Calculated properties

initially bare Al(110), after adsorbing 26.7 O per nm², 0.90 nm² cell
functional: r2SCAN+rVV10
remark: a rebuilt layer, which a real surface needn't reach; from a provisional projection
avg. ICOHP(Al–Al) of intact backbonds before modification (lifted surface Al bound to 4 added O): -2.02 eV
ICOHP averaged over the remaining back bonds to Al after the modification step, for a lifted surface Al bonded to 4 of the added O atoms: -0.58 eV